Computed values

* ScNbNi4Al2 (P4/mmm, tetragonal): DFT (r2SCAN) closest Nb–Ni contact distance 2.54 Å, closest Ni–Al contact distance 2.54 Å, closest Sc–Ni contact distance 2.65 Å
* AgIn2S4 (Fd-3m, cubic): DFT (r2SCAN) stiffness coefficient c11 77.5 GPa, stiffness coefficient c12 67.3 GPa, stiffness coefficient c44 16.0 GPa